Calculated properties

## Hf₂Sc₃N₄ (C2/m, no. 12), (001)-oriented surface, t_film = 13.4 Å
HISS results
electronic density of states near the Fermi level (within about 0.2 eV): 0.348 states/eV per atom

## Zn₃AlMn₄ (I4/mmm, no. 139)
HSE06 hybrid DFT results
electronic density of states near the Fermi level (within about 0.4 eV): 0.316 states/eV per atom
spin polarization near EF: -27.54 %
largest single-site spin moment (m_max): 4.220 μB

## ScNa₂KBr₆ (R3, no. 146), V_{Br}× center (next to 1 Sc), 40-atom simulation cell
r2SCAN meta-GGA results
net spin magnetisation per cell: 1 μB
largest single-site spin moment (m_max): 0.385 μB

## lithium aluminum diselenide (LiAlSe₂) (Pna2₁, no. 33), (010)-oriented surface, t_film = 16.5 Å
DFT-LDA results
remark: doubtful: it includes the strain energy of another functional's geometry
surface formation energy: 0.57 J/m^2

## Cu₂₁Si₂Ge (Immm, no. 71)
DFT (PBEsol) results
polycrystalline longitudinal elastic wave velocity vl: 5.239 km/s
polycrystalline transverse sound velocity: 2.516 km/s
Debye temperature from elastic constants: 373.0 K

## In₄SbTe₃ (I4/mmm, no. 139), (100)-oriented surface, t_film = 9.2 Å
DFT-LDA results
remark: doubtful: it includes the strain energy of another functional's geometry
surface formation energy: 0.41 J/m^2

## BaMg2AgGe (I4mm), Si substituting for Ge, 1 in 5
DFT (PBEsol) results
electronic density of states near the Fermi level (within about 0.4 eV): 0.452 states/eV per atom

## Ti₂ScYO₇ (C2, no. 5)
DFT (PBEsol) results
VRH shear modulus G: 41.37 GPa
Young's modulus E in the Hill approximation: 112.3 GPa
Hill-averaged Poisson ratio: 0.357

## ZrTiPd (P4/nmm)
r2SCAN meta-GGA results
formation energy: -0.47 eV per atom

## RhNbP (Pnma, no. 62), Oᵢ× center, 24-atom host supercell, chemical potentials taken from the elemental phases
r2SCAN meta-GGA results
E_form: -0.19 eV

## Ni₁₁HfP (C2/m, no. 12)
DFT (PBEsol) results
electronic density of states near the Fermi level (within about 0.4 eV): 1.386 states/eV per atom

## BaCa4Zn (P4/mmm)
PET-OMAD-S (machine-learned potential) results
formation energy: -0.05 eV per atom